Simulation summary

Task: estimate the a calculation of the electrons' pair interaction (RPA screening on LDA's bands, with Morel-Anderson retardation) result for Sc4Te3 in Cmmm.
Answer: Coulomb repulsion μ* for phonons of 25 meV 0.17